DFT results

TiSi (Pnma), ruthenium diffusion via vacancies, on the Ti site, paired with a V_Ti, axes b < c < a by DFT (r2SCAN) → Bader charge of Ru (at the transition state) -0.59 e, magnetic moment of Ru (at the transition state) 0 μB, relaxation volume (at the transition state) 0.1 Å³, shortest Ru-Si distance (at the transition state) 2.49 Å, shortest Ru-Ti distance (at the transition state) 3.19 Å
O(2×2)/Ru(0001) surface with hcp-site O at 1/4 ML coverage, surface Ru atom (bonded to 9 Ru, and to Cl of the adsorbate; 1.2 Å below the adsorbate-free surface's top heavy atom; one of 3 alike) beside reacted SiMeCl3 (split into CH3ClSi (on O and Ru) and 2 × Cl (on Ru)), adsorbed at a surface density of 0.99 × 10¹⁴ per cm² by r2SCAN on r2SCAN+rVV10 geometries (remark: other products may be lower) → Bader charge of Ru (ground state) 0.12 e, Bader charge of Ru (with the core hole, counting its charge) -0.18 e, range of the initial-state Ru 3d5/2 shifts over the like atoms (highest less lowest) 0.16 eV
additional ruthenium atom in the amorphous Sc2O3 matrix, total charge 0, sample mean over the set of cells by DFT (r2SCAN) (remark: a learned potential made the glass) → Bader charge of Ru (at the transition state of migration) 0.28 e, net spin moment (at the transition state of migration) 0.0 μB, distance from Ru to its nearest atom (at the transition state of migration) 2.00 Å, strain energy of the glass (at the transition state of migration) 1.71 eV
additional ruthenium atom in the amorphous ZrSiO4 matrix, total cell charge +3, mean over cells of the lowest-energy site by DFT (r2SCAN) (remark: a learned potential made the glass) → Bader charge of Ru 1.61 e, net spin moment 3 μB
hydroxylated m-HfO2(-111) with terminal and bridging OH coverages of 2.3 and 2.3 nm⁻², Ru atom (in a molecule with no bond to the surface; bonded to 10 C) of intact adsorbed Ru(EtCp)2, adsorbed at a surface density of 0.76 × 10¹⁴ per cm² by r2SCAN on r2SCAN+rVV10 geometries → Bader charge of Ru (ground state) 0.59 e, Bader charge of Ru (with the core hole, counting its charge) 0.37 e, adsorbate's gain of Bader electrons with the core hole (which overstates the charge transfer) 0.09